Computed values

compound; space group; case; theory; ⟨d_NN⟩ [angstrom]; mean bond length between the Ge site and its 4 nearest neighbours [angstrom]
SnGe2O6; C222; fixed Ti2SnO6 cell; DFT (PBE); 1.814; 1.793